{"formula": "rhombohedral ZrVCN", "sg": "R3m", "xc": "PET-OMAD-S (machine-learned potential)", "remark": "without LO-TO splitting", "top zone-centre optical mode [cm^-1]": 637}
{"formula": "rhombohedral ZnBi₂SnO₆ (zinc bismuth tin oxide)", "sg": "R3", "xc": "SevenNet-0 (machine-learned potential)", "cell volume per atom [A^3/atom]": 14.0}